ZrFeNi3Pd intermetallic (R3m)
functional: r2SCAN-L
DOS within ~0.4 eV of EF: 0.884 states/eV per atom
spin polarization near the Fermi level: -51.19 %
largest on-site spin moment: 2.919 Bohr magnetons

BaHfAu2Ga2 intermetallic (P-6m2), (11-20) slab, 8.9 Å film
functional: HSE06
electron work function: 3.51 eV

NiAs-type aluminum phosphide, Nb incorporated on the Al sublattice, 1 in 24
functional: r2SCAN+SOC
DOS within ~0.4 eV of EF: 0.203 states/eV per atom

Al2SbBi, thin film exposing the (110) face, about 9 Å thick, with As for the outermost Bi
functional: PBEsol
ionisation energy: 4.87 eV

Ta5W4Zn, (101) film, about 13 Å thick ({510} on the underlying cubic axes), with Nb for the outermost Ta
functional: HSE06
electron work function: 3.87 eV

LaYNi2Ge4 (lanthanum yttrium nickel germanide) (Amm2), (110) slab, 4.4 Å film
functional: HSE06
electron work function: 3.74 eV

AuCu intermetallic (Pm-3m), (110) slab, 8.6 Å film
functional: r²SCAN
remark: doubtful
DOS within ~0.2 eV of EF: 0.261 states/eV per atom

TiMo8 intermetallic (I4/mmm), (110) slab, 13.3 Å film
functional: PBEsol
electron work function: 4.63 eV

YCoGe2 (yttrium cobalt germanide) (Cmcm), (001) slab, 8.2 Å film
functional: SevenNet-l3i5 (machine-learned potential)
surface energy σ: 0.97 J/m^2

Ca2Mg2Cu intermetallic, thin film exposing the (11-20) face, about 8 Å thick (on the ordered crystal's own axes), with Ba for the outermost Ca
functional: MS-PBEl
electron work function: 2.63 eV

Ga2Si2O7(010) slab (P2_1/c), 4.7 Å film
functional: HSE06
surface energy σ: 0.98 J/m^2

VW2TaS8 (vanadium tungsten tantalum sulfide) (P3m1), neutral vanadium interstitial, 36-atom cell
functional: HSE06+D3(BJ)
total magnetization of the cell: 7.557 Bohr magnetons
largest on-site spin moment: 2.817 Bohr magnetons

YCoSb2 (yttrium cobalt antimonide) (P4/nmm), neutral Y vacancy defect, 32-atom cell
functional: BEEF-vdW
DOS within ~0.4 eV of EF: 0.598 states/eV per atom
spin polarization near the Fermi level: -4.23 %
total magnetization of the cell: 5.447 Bohr magnetons
largest on-site spin moment: 0.768 Bohr magnetons

LiInS2 (Pna21), (100) surface, 6.9 Å film
functional: HISS
ionisation energy: 7.05 eV

Cs2Se (Fdd2), (010) surface, 14.4 Å film
functional: HSE06
ionisation energy: 3.01 eV

Cd3S2Se (Immm), neutral Cd vacancy (site 1 of 2), 30-atom cell
functional: r²SCAN
average outward displacement of the defect's nearest neighbors: 0.100 Å
maximum atomic displacement in the host lattice: 0.149 Å